Simulation summary

a-InGaZnO$_{4}$ dosed with 6.0 HCl per nm², starting from the bare surface, recoil ejection of Cl from the surface, individual trajectory of chlorine recoiling perpendicularly outward from 0.59 Å below the slab's highest atom, initial kinetic energy 5.093 eV, 1 Cl–Zn bond to the surface, 0 K, 1.16 nm² cell; r²SCAN molecular dynamics (remark: a learned potential made the glass); restoring force F acting on the recoiling Cl atom at 101.8 fs 0.24 eV/Å